DFT results

At the DFT-r2SCAN level, MnP-type NiSi with Ni substituted on Si sites at the (110) twin boundary (substituting on the most compressed Si site, one antisite atom per 0.68 nm²) (remark: not checked against measurements) shows an E_seg relative to a substitutional site in bulk NiSi (negative if bound) of -1.03 eV.